Calculated properties

With GGA-PBEsol, we obtain for Al$_2$YbInO$_6$ (P-3m1, No. 164) (P = 10 GPa) (remark: 4f levels left out) a hole conductivity effective mass (directional harmonic mean) of 1.532 mₑ. With GGA-PBEsol, we obtain for ordered PbZnS$_{0.5}$Te$_{1.5}$ (Pm, No. 6) a hole conductivity effective mass (directional harmonic mean) of 0.350 mₑ. Calculations on HT-clinoenstatite magnesium metasilicate (under biaxial strain of +0.75% in the (001) plane) with GGA-PBE (remark: doubtful) yield a hole conductivity effective mass (directional harmonic mean) of 3.592 mₑ. Calculations on ordered Cd$_{0.2}$Hg$_{0.4}$Zn$_{0.4}$S (Imm2, No. 44) ((010)-plane biaxial strain: +1.5%, cell clamped out of plane) with mBJ yield a hole conductivity effective mass (directional harmonic mean) of 0.537 mₑ. With GGA-PBEsol, we obtain for Ge3Si3N8 (C2) (+3% biaxial strain in the (100) plane) (remark: doubtful) a hole conductivity effective mass (directional harmonic mean) of 1.346 mₑ. Calculations on BeZnSTe (Cm) (-0.8% biaxial strain in the (001) plane) with GGA-PBEsol (remark: doubtful) yield a hole conductivity effective mass (directional harmonic mean) of 0.308 mₑ. With mBJ, we obtain for ordered Cs$_{0.5}$Na$_{0.5}$O$_4$I (R-3m, No. 166) (remark: doubtful) a hole conductivity effective mass (directional harmonic mean) of 6.512 mₑ. With GGA-PBEsol, we obtain for In$_2$Te$_5$ (diindium pentatelluride) (I4/m, No. 87) a hole conductivity effective mass (directional harmonic mean) of 0.290 mₑ. Calculations on Ge2STe (Cm) (-2.4% uniaxial strain along [100]) with GGA-PBEsol (remark: doubtful: the gap is so narrow that the bands may be inverted) yield a hole conductivity effective mass (directional harmonic mean) of 0.050 mₑ. With GGA-PBEsol, we obtain for Ca$_4$GeN$_4$ (P2$_1$/c, No. 14) (under biaxial strain of -1.5% in the (010) plane) a hole conductivity effective mass (directional harmonic mean) of 1.198 mₑ, an E$_{strain}$ of 4.284 meV per atom and a mean in-plane stress σ$_∥$ (positive = tensile) of -3.112 GPa. With r2SCAN+rVV10, we obtain for Cd2SnSiN4 (Pc) (remark: doubtful) a hole conductivity effective mass (directional harmonic mean) of 0.518 mₑ. With GGA-PBEsol, we obtain for ordered Hf$_{0.25}$Ti$_{0.25}$Zr$_{0.5}$O$_2$ (I-42m, No. 121) (under biaxial strain of +3% in the (100) plane) a hole conductivity effective mass (directional harmonic mean) of 1.775 mₑ, an E$_{strain}$ of 19.58 meV per atom and a mean in-plane stress σ$_∥$ (positive = tensile) of 9.022 GPa.